Computed values

[HISS] InGa2AlP4 in Pmm2: calculated band gap = 2.42 eV
[r2SCAN0] Ag2MgSnS3Se in Cm: calculated band gap = 2.46 eV
[DFT-PBEsol] BaCu2Ni in R3m, on the lattice of BaIr2Ni: calculated band gap = 0.00 eV
[PBEsol+DMFT] ScNi4Cu in F-43m: calculated band gap = 0.00 eV
[hybrid DFT (HSE06)] Si7C in P-4m2 (remark: doubtful): calculated band gap = 0.27 eV
[HISS+SOC] Ba3Hf2SnO9 in P-3m1: calculated band gap = 6.76 eV
[WC] Ca6ZrSe8 in Fm-3m: calculated band gap = 1.59 eV
[r2SCAN+SOC] Ag2Cu5Al in I4/mmm: calculated band gap = 0.00 eV